{"formula": "hexagonal Ta2RuAl3", "sg": "P63/mmc, #194", "xc": "DFT-PBEsol", "density of states within about 0.4 eV of the Fermi level [states/eV per atom]": 0.642}
{"formula": "tetragonal Zr5Te4", "sg": "I4/m, #87", "case": "Mg(Zr) (7-fold site), 1 in 15", "xc": "DFT-r2SCAN", "density of states within about 0.4 eV of the Fermi level [states/eV per atom]": 0.634}
{"formula": "famatinite-type Cu3SbSe4", "case": "Te(Cu) (site 2 of 2), 1 in 12", "xc": "DFT-PBEsol", "density of states within about 0.4 eV of the Fermi level [states/eV per atom]": 0.461}
{"formula": "tetragonal NbPt9Zn2", "sg": "P4/mmm, #123", "xc": "r2SCAN+SOC", "density of states within about 0.4 eV of the Fermi level [states/eV per atom]": 0.596}
{"formula": "orthorhombic LaPd4Al", "sg": "Cmmm, #65", "xc": "BLYP", "density of states within about 0.4 eV of the Fermi level [states/eV per atom]": 0.359}
{"formula": "Ge8SiC", "sg": "Imm2", "case": "Al substituting for Si, 1 in 5", "xc": "DFT-PBEsol", "density of states within about 0.4 eV of the Fermi level [states/eV per atom]": 0.128}
{"formula": "triclinic silver(II) sulphate", "sg": "P-1, #2", "case": "O(i)^0, 36-atom cell", "xc": "MVS", "density of states within about 0.4 eV of the Fermi level [states/eV per atom]": 0.307}
{"formula": "tetragonal TiW7", "sg": "P-4m2, #115", "case": "Hf(W) (site 2 of 3), 1 in 28", "xc": "DFT-PBEsol", "density of states within about 0.4 eV of the Fermi level [states/eV per atom]": 0.693}
{"formula": "rhombohedral Sc8Ge3BiTe4", "sg": "R-3m, #166", "case": "Vac(Te)^0 (site 2 of 2), 32-atom cell", "xc": "DFT-PBEsol", "density of states within about 0.4 eV of the Fermi level [states/eV per atom]": 0.390}
{"formula": "tetragonal Cs2RuCl5Br", "sg": "I4mm, #107", "xc": "r2SCAN+rVV10", "density of states within about 0.4 eV of the Fermi level [states/eV per atom]": 0.378, "spin polarisation near the Fermi level [%]": -99.77, "largest spin moment on one atom [μB]": 1.555}
{"formula": "orthorhombic Ca2Cu4PtGe3", "sg": "C222, #21", "xc": "r2SCAN+SOC", "density of states within about 0.4 eV of the Fermi level [states/eV per atom]": 0.375}
{"formula": "Pt4GaSi", "sg": "P4/mmm", "case": "Ge substituting for Ga, 1 in 4", "xc": "DFT-PBEsol", "remark": "doubtful", "density of states within about 0.4 eV of the Fermi level [states/eV per atom]": 0.251}
{"formula": "tetragonal MoCoGa", "sg": "I4mm, #107", "case": "Vac(Ga)^0, 27-atom cell", "xc": "DFT-PBEsol", "density of states within about 0.4 eV of the Fermi level [states/eV per atom]": 0.672, "largest spin moment on one atom [μB]": 0.000}
{"formula": "LaCoAl", "sg": "Pbcm", "case": "Rh substituting for Co, 1 in 8", "xc": "DFT-HSE06", "remark": "doubtful: it relaxed to a cell whose proportions differ from the given one's by over 8%", "density of states within about 0.4 eV of the Fermi level [states/eV per atom]": 0.368}
{"formula": "AgInSeTe", "sg": "R3m", "case": "I substituting for Te, 1 in 7", "xc": "HISS", "density of states within about 0.4 eV of the Fermi level [states/eV per atom]": 0.168}
{"formula": "monoclinic NbPtS3Se", "sg": "Pm, #6", "xc": "rev-vdW-DF2", "density of states within about 0.4 eV of the Fermi level [states/eV per atom]": 0.402}